crystal	symmetry	method	average Bader volume per La atom [Å3]	average Bader volume per Mg atom [Å3]	average Bader volume per Al atom [Å3]
Al<sub>3</sub>LaMg	I-4m2	r²SCAN	25.1	7.0	26.7